Calculated properties

Compound, Case, Method, Remark, ε(0/-2) − E_VBM at ΔV/V = +1.5% (hydrostatic) [eV], "(0/-2) transition level above the valence band maximum under +2% biaxial (001) in-plane strain, for the lowest-energy orientation [eV]"
ZnSe, "V_Zn–V_Se, in its lowest form at each charge", HSE06, a charge isn't stable at this strain; not checked against measurements, 2.289, 2.208